Simulation summary

1. amorphous InGaZnO4 (cooled at 270 K/ps), Ga atom (bonded to 4 O at 1.78 to 1.86 Å), defect-free, quenched sample 7: r²SCAN (remark: such values missed their lab check; a learned potential made the glass) quadrupole coupling C_Q of ⁷¹Ga -15.0 MHz, field-gradient asymmetry η 0.03